First-principles data

[r2SCAN+rVV10 with the gap of HSE06, with independent particles] ScNb₃Se₆ in No. 182: film extinction coefficient at 365 nm = 1.52, film RI at 365 nm = 3.36
[r2SCAN, with independent particles] Y₃InAs₄ in No. 221: film extinction coefficient at 365 nm = 2.23, film RI at 365 nm = 2.97
[r2SCAN with the gap of HSE06, with independent particles] LaSi₃O₂ in No. 164: film extinction coefficient at 365 nm = 0.87, film RI at 365 nm = 3.93
[r2SCAN with the gap of HSE06, with independent particles] LiIn₃AlGeSb₃ in No. 1: film extinction coefficient at 365 nm = 2.31, film RI at 365 nm = 3.99
[r2SCAN, with independent particles] W₂IrN in No. 187: film extinction coefficient at 365 nm = 2.86, film RI at 365 nm = 3.84
[r2SCAN with the gap of HSE06, with independent particles] Dy2Ge6O2Se7 in P-3m1: film extinction coefficient at 365 nm = 3.31, film RI at 365 nm = 2.75
[r2SCAN, with independent particles] W₃RuP₄ in No. 6: film extinction coefficient at 365 nm = 2.20, film RI at 365 nm = 3.05
[r2SCAN with the gap of HSE06, with independent particles] Na3Li9Ag6BiSb5 in P-4m2: film extinction coefficient at 365 nm = 2.46, film RI at 365 nm = 3.91
[r2SCAN with the gap of HSE06, with independent particles] diamond cubic silicon: film extinction coefficient at 365 nm = 0.37, film RI at 365 nm = 5.13
[r2SCAN+rVV10 with the gap of HSE06, with independent particles] RhSbAs in No. 14: film extinction coefficient at 365 nm = 3.22, film RI at 365 nm = 4.06
[r2SCAN with the gap of HSE06, with independent particles] Ag3PbGe2Si2P6 in Fmm2: film extinction coefficient at 365 nm = 2.41, film RI at 365 nm = 4.03
[r2SCAN with the gap of HSE06, with independent particles] HfSnO₃ in No. 160: film extinction coefficient at 365 nm = 0.00, film RI at 365 nm = 2.55
[r2SCAN, with independent particles] W₄ReN₃ in No. 156: film extinction coefficient at 365 nm = 2.53, film RI at 365 nm = 3.62
[r2SCAN, with independent particles] Y₅ZnSe₄ in No. 87: film extinction coefficient at 365 nm = 1.08, film RI at 365 nm = 1.86
[r2SCAN+U with the gap of HSE06, with independent particles] trititanium pentoxide (Ti₃O₅) in No. 12: film extinction coefficient at 365 nm = 0.21, film RI at 365 nm = 2.24
[r2SCAN+rVV10 with the gap of HSE06, with independent particles] LiInAlGeSb in R3m: film extinction coefficient at 365 nm = 2.37, film RI at 365 nm = 4.31